Calculated properties

Crystal & Case & Method & Remark & Result \\
\hline
the reaction Ta(CH3O)5(NH)* → Ta(CH3O)4(NH)* + CH3O* on N-terminated ε-TaN(10-11) & - & optB88-vdW//rev-vdW-DF2 & this method puts whole depositions too far uphill & reaction energy with each species adsorbed separately -1.31 eV \\
hydroxylated α-Al$_2$O$_3$(0001), with 15.3 bridging OH per nm² & reaction O-H* + O-La(OH)2* → (O)2La(OH)* + H2O (condensation; following O-H* + LaCp3 → O-La(C5H5)2* + CpH and then O-La(C5H5)2* + H2O → O-La(C5H5)(OH)* + CpH and then O-La(C5H5)(OH)* + H2O → O-La(OH)2* + CpH; the grafted La is bonded to one O and two OH of the surface), computational cell spanning 1.37 nm^2 & rev-vdW-DF2//r2SCAN+rVV10 & not checked against measurements & energy of reaction including desorption of the gaseous product 1.49 eV; reaction energy to separated products at the most favourable site found 1.28 eV; reaction energy to the adsorbed products, before desorption 0.49 eV; energy required to desorb the gaseous product 1.00 eV \\
reaction Hf(N(CH3)2)3(NH3)(Cp)* → Hf(HN(CH3)2)(N(CH3)2)2(NH2)(Cp)* on Hf/N-terminated HfN(100) & - & optB88-vdW//rev-vdW-DF2 & this method puts whole depositions too far uphill & reaction energy with each species adsorbed separately -0.81 eV \\
otherwise clean Ge(001)-(2×1) surface & reaction AsHC(CH3)3* → AsH* + H* + CH2C(CH3)2(g) (β-hydride elimination; the group's β H atom goes to a surface Ge atom that is two bonds from its site) at the two atoms of one dimer (Ge-AsHC(CH3)3 and Ge-H), 2.56 nm² simulation cell & rev-vdW-DF2//r2SCAN+rVV10 & not checked against measurements & energy change of reaction, final state = separated products 1.18 eV; reaction energy to the adsorbed products, before desorption 0.81 eV; ΔE$_{des}$ of the gaseous product 0.37 eV \\
CCHCHCHC(ads) → CHCHC(ads) + CHC(ads) on O-covered Rh(211), initial O coverage 5.6 atoms nm⁻² & periodic surface cell of 1.07 square nanometres & rev-vdW-DF2 & not checked against measurements; the layer rearranges into a higher form than its reference, and a lower one may exist; the search may have missed a lower arrangement of the layer & reaction energy with each species adsorbed separately 0.70 eV \\
elementary step H$_2$O* → OH* + H* on (CH$_3$)$_3$CN-covered Mo(110) with 2.9 preadsorbed (CH$_3$)$_3$CN per nm² & periodic surface cell of 1.75 square nanometres & RPBE//rev-vdW-DF2 & not checked against measurements & reaction energy with each species adsorbed separately -1.33 eV \\
the reaction SiH3CH3* → CH3* + SiH3* on Ni/Si-terminated NiSi(111) precovered with 6.9 Cl per nm² & 1.16 nm² cell & rev-vdW-DF2 & not checked against measurements; the layer rearranges into a higher form than its reference, and a lower one may exist & reaction energy with each species adsorbed separately -0.04 eV \\
a-GeS$_2$ & reaction S-S + H2 → S-H + H-S of one molecule with one S-S bond, at one 2.05 Å bond picked for a low transition state and as typical, with the attacked S bonded to 1 S and 1 Ge, and the leaving S to 1 S and 1 Ge at an angle of 100° to the bond & rev-vdW-DF2 on r2SCAN+rVV10 geometries & the same calculation in r2SCAN+rVV10 missed its lab check on reaction energies; a learned potential made the glass; includes a lasting rearrangement of the glass & ΔE$_r$ with respect to the isolated gas molecule and the empty glass host (exothermic if < 0) -0.30 eV \\
Cl-passivated Si(001)-(2×1) & reaction BH3(g) + Cl* → BH2* + HCl(g) (exchange with a surface group; the two bonds swap partners) at a surface Ge atom next to Ge, 2.36 nm² simulation cell & HSE06-D3(BJ)//r2SCAN+rVV10 & not checked against measurements & reaction energy after desorption of the gaseous product, relative to the separated reactants 0.39 eV \\
dimerized silicon (100)-(2×1) whose dimers each carry one hydrogen atom and one OH group, the latter always on the same side of the row & reaction O-H* + O-Ti(NMe2)3* → (O)2Ti(NMe2)2* + HNMe2 (later ligand exchange; following O-H* + Ti(NMe2)4 → O-Ti(NMe2)3* + HNMe2; the grafted Ti is bonded to one O of the surface), computational cell spanning 1.18 nm^2 & HSE06-D3(BJ)//r2SCAN+rVV10 with a CCSD(T) cluster correction & not checked against measurements; may be largely strain & energy of reaction including desorption of the gaseous product -0.02 eV; reaction energy to the adsorbed products, before desorption -0.55 eV; energy required to desorb the gaseous product 0.53 eV \\
decomposition of SiBr$_2$I* into SiBr$_2$* and I* over the Mo/Si-terminated (110) facet of MoSi$_2$ in its tetragonal phase & - & r2SCAN+rVV10//rev-vdW-DF2 & not checked against measurements & reaction energy with each species adsorbed separately -0.27 eV \\
otherwise clean GaAs(110) & reaction Cl* + H* → HCl(g) (recombinative desorption) at two top atoms that face each other across a trough (Ga-Cl and As-H), 1.35 nm² cell & r2SCAN+rVV10 & not checked against measurements & energy change of reaction, final state = separated products 1.09 eV \\
amorphous LaAlO3 & reaction La-O + HCl → La-Cl + H-O of one molecule with one La-O bond, lowest found in a search over such bonds & rev-vdW-DF2 on r2SCAN+rVV10 geometries & the same calculation in r2SCAN+rVV10 missed its lab check on reaction energies; a learned potential made the glass; the search is unsure in glasses with a metal & ΔE$_r$ with respect to the isolated gas molecule and the empty glass host (exothermic if < 0) -1.36 eV \\
AlH(CH$_3$)$_2$* → Al(CH$_3$)$_2$* + H* on Al/Co-terminated CoAl(110) with 6.6 preadsorbed CO per nm² & periodic surface cell of 0.91 square nanometres & rev-vdW-DF2 & this method puts whole depositions too far uphill & reaction energy with each species adsorbed separately -0.37 eV \\
transfer of one hydrogen atom from SiH$_2$Cl$_2$* to the surface, leaving SiHCl$_2$*, on Co/Si-terminated CoSi(100) with Si preadsorbed at an areal density of 13.7 nm⁻² & periodic surface cell of 1.17 square nanometres & r2SCAN+rVV10//rev-vdW-DF2 & not checked against measurements; the slab's lower magnetic state isn't used & reaction energy with each species adsorbed separately -1.03 eV \\
amorphous In2O3 & reaction In-O + CH3OH → In-OCH3 + H-O of one molecule with one In-O bond, at one 2.23 Å bond picked for a low transition state, with the attacked In bonded to 5 O, and the leaving O to 4 In at angles of 95°, 109° and 111° to the bond & r2SCAN on r2SCAN+rVV10 geometries & the same calculation in r2SCAN+rVV10 missed its lab check on reaction energies; a learned potential made the glass; other bonds change too; the search is unsure in glasses with a metal; the molecule falls apart with no barrier; includes a lasting rearrangement of the glass & ΔE$_r$ with respect to the isolated gas molecule and the empty glass host (exothermic if < 0) 2.06 eV \\
the reaction Al(CH3)3* + ZrI4* → Al(CH3)3I* + ZrI3* on Al-terminated D023-ZrAl3(110) & - & optB88-vdW//rev-vdW-DF2 & this method puts whole depositions too far uphill; an adsorbate has partly split & reaction energy with each species adsorbed separately 0.62 eV \\
H atom transfer from adsorbed COOH to the Al-terminated Ni$_2$Al$_3$(10$\bar{1}$1) surface, leaving CO$_2$* & - & optB88-vdW//rev-vdW-DF2 & not checked against measurements & reaction energy with each species adsorbed separately -0.94 eV \\
H$_2$O* → OH* + H* step on the (10$\bar{1}$5) facet of Ru precovered with 1.2 DMPD per nm² & 1.69 nm² cell, dmpd: 2,4-dimethylpentadienyl & RPBE//rev-vdW-DF2 & not checked against measurements & reaction energy with each species adsorbed separately -0.73 eV \\
α-cristobalite SiO$_2$(101) with a single-silanol density of 4.9 nm⁻² & reaction B-O-H* + AlMe3 → B-O-AlMe2* + CH4 (next cycle's ligand exchange; following O-H* + BCl3 → O-BCl2* + HCl and then O-BCl2* + H2O → O-BCl(OH)* + HCl and then O-BCl(OH)* + H2O → O-B(OH)2* + HCl; the grafted B is bonded to one O of the surface), computational cell spanning 1.63 nm^2 & HSE06-D3(BJ)//r2SCAN+rVV10 & not checked against measurements; other bonds change too & ΔE from infinitely separated reactants to infinitely separated products -2.60 eV; ΔE$_{rxn}$ from separated reactants to products still adsorbed on the surface -2.79 eV; energy required to desorb the gaseous product 0.19 eV \\
Si$_3$N$_4$(0001) (β phase) covered by NH$_2$ at 6.0 per nm² and NH at 6.0 per nm² & etch step (*N)2(*NH)Si(NH2) + HF(g) → (*N)(*NH)SiF(NH2) + *NH (HF breaking the Si-N back bond (to *N)), in-plane supercell area: 1.50 nm2 & HSE06-D3(BJ)//r2SCAN+rVV10 & not checked against measurements & product energy with respect to the separated reactants 0.14 eV; reaction energy ΔE = E(product) − E(separated reactants), most favorable site found -0.21 eV \\
the reaction N(CH3)2* → CH3NCH2* + H* on Si-terminated Mo5Si3(110) & - & RPBE//rev-vdW-DF2 & not checked against measurements & reaction energy with each species adsorbed separately -0.11 eV \\
elementary step PH$_3$* → PH$_2$* + H* at the Co/Si-terminated (110) surface of CoSi$_2$ & - & rev-vdW-DF2 & not checked against measurements & reaction energy with each species adsorbed separately -0.06 eV \\
WO(C$_2$H$_5$)Cl$_3$(a) → WO(C$_2$H$_4$)Cl$_3$(a) + H(a) on the W(110) facet & - & r2SCAN+rVV10//rev-vdW-DF2 & this method puts whole depositions too far uphill & reaction energy with each species adsorbed separately -1.02 eV \\
the reaction SiH2I* → SiH2* + I* on Si-terminated ZrSi2(021) (axes c < a < b) & - & rev-vdW-DF2 & not checked against measurements; a pose with a barely broken bond is lower & reaction energy with each species adsorbed separately -0.81 eV \\
the reaction Ti(C6H6)2* → Ti(cyclo[CCHCHCHCHCH])(C6H6)* + H* on N/Ti-terminated TiN(100) & - & RPBE//rev-vdW-DF2 & this method puts whole depositions too far uphill & reaction energy with each species adsorbed separately 0.66 eV \\
α-AlF$_3$(11$\bar{2}$0) slab & ligand transfer F* + Hacac → acac* + HF, which hands acac to a top Al atom (originally bonded to 5 F), in-plane supercell area: 1.39 nm2 & HSE06-D3(BJ)//r2SCAN+rVV10 & not checked against measurements; the product has a lower form & ΔE$_r$ from isolated reactants to desorbed products -0.90 eV; energy change on desorption of the gaseous product 1.41 eV \\
decomposition of surface-bound Al(CH$_3$)F to surface-bound AlF and CH$_3$ on aluminum-terminated NiAl(100) & - & rev-vdW-DF2 & this method puts whole depositions too far uphill & reaction energy with each species adsorbed separately -0.33 eV \\
a-WO$_3$ & reaction W-O + H2O → W-OH + H-O of one molecule with one W-O bond, lowest identified by screening such bonds & rev-vdW-DF2 on r2SCAN+rVV10 geometries & the same calculation in r2SCAN+rVV10 missed its lab check on reaction energies; a learned potential made the glass; its cells are open ones, with large voids; the search is unsure in glasses with a metal & ΔE$_r$ with respect to the isolated gas molecule and the empty glass host (exothermic if < 0) -1.23 eV \\
a-La$_2$Si$_2$O$_7$ & reaction La-O + HCl → La-Cl + H-O of one molecule with one La-O bond, lowest identified by screening such bonds & r2SCAN+rVV10 & this method missed its lab check on reaction energies; a learned potential made the glass; the search is unsure in glasses with a metal; the attacked bond doesn't fully break & ΔE$_r$ with respect to the isolated gas molecule and the empty glass host (exothermic if < 0) -1.95 eV \\
CH$_3$CH$_2$CH$_2$CH$_2$(a) → CH$_3$CH$_2$CH$_2$CH(a) + H(a) on the Ir(100) facet & - & optB88-vdW//rev-vdW-DF2 & not checked against measurements & reaction energy with each species adsorbed separately -0.34 eV \\
reaction Ti(CH3CH(CH3)O)2* → Ti(CH3CH(CH3)O)* + CH3CH(CH3)O* on Si/Ti-terminated Ti5Si3(0001) & - & rev-vdW-DF2 & this method puts whole depositions too far uphill; the program warned about an electronic state & reaction energy with each species adsorbed separately -0.52 eV \\